First-principles data

[MACE-MPA-0 (machine-learned potential)] ZrMnPd₆ (#123), lattice fixed to that of TaMnPd₆: B_0 = 182 GPa
[PET-MAD-S 1.6 (machine-learned potential)] Sc5PTe4 (Immm): B_0 = 65 GPa
[PBEsol] SrIrNi (#74): B_0 = 127 GPa
[PET-OMat-S (machine-learned potential)] Rb₂PbSn₂Se₄ (#12): B_0 = 18 GPa
[r²SCAN] Ag3Rh3Cu6Al4 (Cm): B_0 = 151 GPa
[MACE-MPA-0 (machine-learned potential)] Ag₂AuCu₅ (#71): B_0 = 118 GPa
[PBEsol] Al₂AgAuO₄ (#187): B_0 = 182 GPa
[PET-MAD-S 1.6 (machine-learned potential)] Sc₄H₁₁F (#8): B_0 = 84 GPa
[r²SCAN] Ti₅Rh₃ (#229): B_0 = 181 GPa
[PBEsol] Y4Ni2ZnGa (R-3m): B_0 = 81 GPa
[PBEsol] HfZr₃S₆Se₂ (#166): B_0 = 41 GPa
[PBEsol] BaFeMnP2 (I-4m2): B_0 = 92 GPa
[SevenNet-l3i5 (machine-learned potential)] Pd10AlGaAs2 (I4/mmm): B_0 = 155 GPa
[r²SCAN] Ca₂Se₃ (#2): B_0 = 47 GPa
[HSE06] LuAuAg (#107): B_0 = 96 GPa
[MACE-MPA-0 (machine-learned potential)] TaTiNbW4Cr (R-3m), R-3m order with 100% unlike pairs: B_0 = 249 GPa